First-principles data

HSE06 gives Cu4Mo3WO14 (copper molybdenum tungsten oxide) [P1] a theoretical bandgap of 1.37 eV.
LDA gives CoPtNiAl [R3m] a theoretical bandgap of 0.00 eV.
HSE12s predicts that a (110) thin film of intermetallic NiFe (around 10 Å thick, {110} surface in the parent cubic setting, substitutional Mn on the outermost Fe sites) has a theoretical bandgap of 0.00 eV.
HSE06 gives the (110) surface of Pd3CuGa2 [P4/mmm] (4.4 Å film) a theoretical bandgap of 0.00 eV.